Computed values

Task: estimate the DFT (r2SCAN) result for HfZrSiGeO₈ (I-4m2, no. 119).
Answer: directionally averaged hole effective mass (harmonic mean) 2.774 m₀